Simulation summary

Q: What does ωB97M-V//ωB97X-D3(BJ) give for the gas-phase dissociative ionization e⁻ + InCl(OH) → In(OH) + Cl⁺ + 2 e⁻ (remark: not checked against measurements)?
A: The thermochemical threshold Eth(0 K) is 14.99 eV.

Task: estimate the ωB97M-V//ωB97X-D3(BJ) result for the gas-phase dissociative electron attachment e⁻ + HCHO → CH2⁻ + O (remark: not checked against measurements).
Answer: thermochemical threshold Eth(0 K) 7.05 eV

Q: What does r2SCAN-D4//ωB97X-D3(BJ) give for dissociative ionization of gas-phase NbI4 by electron impact to give NbI3⁺ + I + 2e⁻ (remark: not checked against measurements; includes a large, rough spin-orbit shift)?
A: The thermochemical threshold Eth(0 K) is 10.20 eV.

Q: What does CCSD(T)//ωB97X-D3(BJ) give for the gas-phase dissociative ionization e⁻ + SiMe(NHMe) → SiMe⁺ + NHMe + 2 e⁻ (remark: not checked against measurements)?
A: The thermochemical threshold Eth(0 K) is 11.33 eV.

Task: estimate the CCSD(T)//ωB97X-D3(BJ) result for the gas-phase dissociative ionization e⁻ + GeMeCl → GeCl + CH3⁺ + 2 e⁻ (remark: not checked against measurements).
Answer: thermochemical threshold Eth(0 K) 12.52 eV

Q: What does B2GP-PLYP-D3(BJ)//ωB97X-D3(BJ) give for the process CCl4(g) + e⁻ → CCl3(g) + Cl⁺(g) + 2e⁻ (remark: this method's mean absolute error is over its lab check's limit)?
A: The thermochemical threshold Eth(0 K) is 15.69 eV.

Q: What does r2SCAN-D4//ωB97X-D3(BJ) give for the gas-phase ion-pair formation e⁻ + SeCl(OEt) → Se(OEt)⁺ + Cl⁻ + e⁻ (remark: not checked against measurements)?
A: The thermochemical threshold Eth(0 K) is 7.56 eV.

Task: estimate the CCSD(T)//ωB97X-D3(BJ) result for the process e⁻ + Mo(CO)(PF3) → Mo(PF3)⁻ + CO (DEA, gas phase) (remark: not checked against measurements; some of this molecule's thresholds have a large triples correction; a ground state's spin is unsure).
Answer: thermochemical threshold Eth(0 K) 0.71 eV

Q: What does PBE0-D3(BJ)//ωB97X-D3(BJ) give for the gas-phase dissociative electron attachment e⁻ + GaMe2(GeH3) → GaMe2⁻ + GeH3 (remark: not checked against measurements)?
A: The thermochemical threshold Eth(0 K) is 1.96 eV.

Task: estimate the PBE0-D3(BJ)//ωB97X-D3(BJ) result for the process e⁻ + MoCl3(NH2) → MoCl3⁻ + NH2 (DEA, gas phase) (remark: not checked against measurements).
Answer: thermochemical threshold Eth(0 K) 0.64 eV

Q: What does CCSD(T)//ωB97X-D3(BJ) give for the gas-phase dissociative ionization e⁻ + AgCl(PH3) → AgCl⁺ + PH3 + 2 e⁻ (remark: not checked against measurements)?
A: The thermochemical threshold Eth(0 K) is 11.28 eV.

Q: What does B2GP-PLYP-D3(BJ)//ωB97X-D3(BJ) give for the gas-phase ion-pair formation e⁻ + GaH3(NMe3) → GaH2(NMe3)⁺ + H⁻ + e⁻ (remark: not checked against measurements)?
A: The thermochemical threshold Eth(0 K) is 8.23 eV.